{"formula": "YBiSb2O8", "sg": "P2/c", "xc": "HSE", "calculated band gap [eV]": 4.09}
{"formula": "germanium monoarsenide", "sg": "P4/m", "case": "non-spin-polarized", "xc": "r²SCAN", "crystal density [g cm⁻³]": 3.71, "crystal binding energy relative to isolated atoms [eV per atom]": 3.40, "expt.": "GeAs (tetragonal high-pressure phase (distorted NaCl), quenched, I4mm): density 6.1 g/cm³ (X-ray density)"}
{"formula": "BeCo2O4", "sg": "Pnma", "case": "temperature: 300", "xc": "HSE", "lattice thermal conductivity along the c axis at 300 K (BTE, HSE06) [W/m-K]": 83.00}
{"formula": "Ni5Cu4Be4Ge", "sg": "P4/mmm", "xc": "r²SCAN", "magnetic moment per atom [μ_B/atom]": 0.00}